Simulation summary

DFT-HSE06 gives monoclinic LaO4Ta a calculated band gap of 4.97 eV.
SevenNet-l3i5 (machine-learned potential) gives Sb substituting for Si in Sc5Si2Bi (Fmmm) (1 in 8) a substitution energy of 0.26 eV.
DFT-r2SCAN predicts that NbSbZr (I4/mmm, tetragonal) has a formation energy of -0.63 eV per atom.
DFT-r2SCAN gives BaMgO7Si2Sr (P21, monoclinic) a volume of 14.5 Å³ per atom.
DFT-PBEsol predicts that a neutral Fe-on-Y antisite in LaY2Fe9 (R-3m) (36-atom cell) has a density of states within about 0.4 eV of the Fermi level of 1.068 states/eV per atom, a spin polarisation near the Fermi level of -20.93 %, a net spin moment of the cell of 52.18 μB and a largest spin moment on one atom of 2.924 μB.
DFT-r2SCAN predicts that the (110) surface of Fe3Pt2Ni5 (P4/mmm) (7.3 Å film) has a work function of 4.80 eV.
vdW-DF-cx gives a neutral Ga-on-In antisite (site 3 of 4) in In9GaSn2 (P4/mmm) (24-atom cell) a density of states within about 0.4 eV of the Fermi level of 0.480 states/eV per atom.
DFT-PBEsol gives Y4ScAlO9 (P21/c) a transverse speed of sound in a polycrystal of 3.537 km/s and an elastic Debye temperature of 489.0 K.
PET-OMAD-S (machine-learned potential) predicts that BeS5Zn4 (I-4m2, tetragonal) (remark: without LO-TO splitting) has a highest zone-center phonon frequency of 563 cm⁻¹.
MACE-MPA-0 (machine-learned potential) predicts that neutral titanium on the iron site (Ti_Fe) (site 2 of 3) in Fe3PdTi4 (P4/mmm, tetragonal) (32 atoms per supercell, pure elements as reference) has a formation energy of 1.20 eV.
MACE-MPA-0 (machine-learned potential) predicts that Ba4NaO12Ta3 (Im-3m, cubic) has a bulk modulus of 121 GPa.
DFT-HSE06 predicts that a (110) film of CaSnO3 (about 12 Å thick (on the ordered crystal's own axes)) has an ionization potential of 6.63 eV.
r2SCAN+D3(BJ) predicts that the AsHgSbSr2 (100) surface (Cmc21, orthorhombic) (9.2-Å-thick slab) has an electron affinity of 2.78 eV.
vdW-DF2 gives a manganese-for-copper substitution (Mn_Cu) (next to 6 Cu and 6 Ir) in Cu4Ir3Pt (C2/m, monoclinic) (1 out of 16) a density of states within about 0.4 eV of the Fermi level of 1.040 states/eV per atom, a spin polarisation near the Fermi level of 3.73 % and a largest spin moment on one atom of 3.188 μB.
DFT-r2SCAN gives neutral aluminum on the gallium site (Al_Ga) (next to 3 N and 1 P) in AlGa3NP3 (P3m1, trigonal) (32-atom supercell) a mean outward shift of the defect site's first shell of neighbours of -0.073 Å and a largest shift of a host atom of 0.085 Å.
DFT-r2SCAN gives Zr2Ti2CrN5 (I4mm) (remark: not the ground state) a density of states within about 0.2 eV of the Fermi level of 0.361 states/eV per atom, a spin polarisation near the Fermi level of -0.63 % and a largest spin moment on one atom of 2.617 μB.
PET-OMat-S (machine-learned potential) gives AgAuCa2Pb4 (P-4m2, tetragonal) an energy of mixing from CaAgPb2 and CaAuPb2 in the P4/nmm structure of -0.778 meV/atom.
DFT-PBEsol gives Cu2GeSe3TeZn (Amm2, orthorhombic) a formation energy of -0.27 eV per atom.
DFT-PBEsol predicts that Fe substituting for Al (next to 4 Rh and 4 Ru) in Ru2Rh3CoAl6 (Fmmm) (1 in 12) has a density of states within about 0.4 eV of the Fermi level of 0.342 states/eV per atom, a spin polarisation near the Fermi level of 11.10 %, a net spin moment of the cell of 3.487 μB and a largest spin moment on one atom of 2.901 μB.
DFT (LDA) gives the (010) surface of K2PbSn2Se4 (C2/m) (6.2 Å film) an ionization potential of 4.46 eV.
N12 gives the NbSiV (001) surface (Pnma, orthorhombic) (15.7-Å-thick slab) a density of states within about 0.2 eV of the Fermi level of 0.627 states/eV per atom.
HSEsol gives the MgNiSc (001) surface (Cmcm, orthorhombic) (3.8-Å-thick slab) (remark: doubtful: it includes the strain energy of another functional's geometry) a surface energy of 1.38 J/m².
MS-PBEl gives an antimony-for-tellurium substitution (Sb_Te) in Sc2Se2Te (Immm, orthorhombic) (1 out of 9) (remark: doubtful: it includes the strain energy of another functional's geometry) a substitution energy of 1.82 eV.
DFT-r2SCAN predicts that a neutral Pt-on-Cu antisite (site 1 of 3) in PtPd4Cu3 (Pmma) (32-atom cell) has a density of states within about 0.4 eV of the Fermi level of 0.898 states/eV per atom.
DFT (LDA) gives AlAuCaSr (Amm2, orthorhombic) (remark: doubtful: it includes the strain energy of another functional's geometry) a formation energy of -0.49 eV per atom.
r2SCAN+SOC predicts that neutral argon at an interstitial site (Ar_i) in C2GaInNb4 (P-6m2, hexagonal) (32-atom supercell) has a density of states within about 0.4 eV of the Fermi level of 0.395 states/eV per atom.
r2SCAN-L predicts that a neutral Au vacancy in AuAl7 (Fm-3m) (64-atom cell, Au-rich) (remark: doubtful: it includes the strain energy of another functional's geometry) has a formation energy of 1.06 eV.
DFT-PBEsol predicts that a (001) slab of Ca8Mg2Rh (thickness ≈ 13 Å, indices referred to the ordered cell, Sr substituted for the outermost Ca) has a mean distance to the nearest neighbour of 3.083 Å, a height between the outermost atoms of 12.38 Å and a distance from a replaced site to the nearest atom of the rest of the film of 2.918 Å.
DFT (LDA) predicts that neutral gallium on the cobalt site (Ga_Co) in CoGaZr4 (P4/mcc, tetragonal) (24-atom supercell) has a density of states within about 0.4 eV of the Fermi level of 1.246 states/eV per atom.
N12 predicts that As3BiS6 (P21/m, monoclinic) has a hole mass (harmonic mean over directions) of 0.902 m_e.
DFT-r2SCAN gives Sr4PbS5 (I4/mmm) a calculated smallest direct gap of 1.747 eV.
PET-OMAD-S+D3(BJ) (machine-learned potential) predicts that Tl3AlGa2Se4Te2 (Cm) has a bulk modulus of 34 GPa.